DFT results

hybrid DFT (HSE06) gives copper at an interstitial site in corundum (Al₂O₃) (μ_tot(q = +1) = 0 μB, μ_tot(q = 0) = 1 μB) (remark: one charge is never the lowest (negative U); such energies were too low in their lab check) a vertical defect-to-conduction-band transition energy, initial charge 0 of 2.38 eV and an E_em^vert (h⁺ capture, initial q = 0) of 5.74 eV.
DFT (r2SCAN) gives a missing oxygen atom next to hydrogen at an interstitial site in ordered Hf₀.₅Zr₀.₅O₂ (Pc, monoclinic) (on the O sublattice with 1 Hf and 2 Zr neighbours, average bond length 2.11 Å, total magnetization 0 μB for q = -1 and 1 μB for q = -2, in a metastable structure at q = -1) (remark: such energies were too low in their lab check) a vertical defect-to-conduction-band transition energy, initial charge -2 of 1.16 eV.
HISS predicts that substitutional gallium on the zinc site next to a missing oxygen atom in ZnO (net spin moment: 0 μB for charge +3, 1 μB for charge +2, metastable defect configuration for charge +2) (remark: one charge is never the lowest (negative U); the pair isn't bound at some charges; such values missed their lab check) has a vertical defect-to-conduction-band transition energy, initial charge +2 of 2.33 eV and an E_em^vert (h⁺ capture, initial q = +2) of 1.13 eV.
DD-r²SCAN gives substitutional yttrium on the hafnium site next to hydrogen at an interstitial site in monoclinic HfO₂ (P2₁/c, monoclinic) (net spin moment: 1 μB for charge -1, 0 μB for charge -2, metastable defect configuration for charge -2) (remark: one charge is never the lowest (negative U); a lower electronic state was found; the pair isn't bound at some charges; such values missed their lab check) a vertical defect-to-conduction-band transition energy, initial charge -2 of 1.11 eV.